Computed values

Task: estimate the HSE06 result for Cu3Au-type TiPt3 (remark: doubtful: the average over energy may be far from the value at the Fermi level itself, and can even change the other way).
Answer: electronic DOS in a window of about ±0.4 eV centered on the Fermi energy 0.336 states/eV per atom

Task: estimate the r2SCAN result for ordered RuSi0.5Ge0.5 [R-3m, #166] (4 + 4 superlattice).
Answer: crystal density 9.637 g cm⁻³, mean distance to the closest neighbouring atom 2.514 Å, lattice constant a 4.193 Å, unit-cell parameter c 41.13 Å, mean interatomic distance between silicon and its 8 nearest neighbouring atoms 2.541 Å and mean interatomic distance between germanium and its 8 nearest neighbouring atoms 2.597 Å

Q: What does HSE06+D3 give for GaBiSe [C2/m, #12]?
A: The calculated energy gap is 0.84 eV.

Q: What does r²SCAN+D3(BJ) give for USb2O6 [C2/m, #12]?
A: The mean interatomic distance between antimony and its 4 nearest neighbouring atoms is 2.085 Å.